| Crystal | Symmetry | System | expt. | Theory | Result |
|---|---|---|---|---|---|
| In | I4/mmm | (100) surface, 7.7 Å film | In (I4/mmm): mean surface energy 0.63 J/m² (generally measured just below melting point) | r²SCAN | surface energy 0.39 J/m2 |
| SbVC₂ | R3m, no. 160 | freestanding sheet, 1 layer | - | PBE+D3(BJ) | energy of formation 0.84 eV/atom |
| NiPtGe₂ | - | (010) slab, about 11 Å thick (on the ordered crystal's own axes) | - | r2SCAN+SOC | work function 4.79 eV |
| GaBNP | P3m1, no. 156 | - | - | GGA-PBE | volume 12.0 Å³/atom |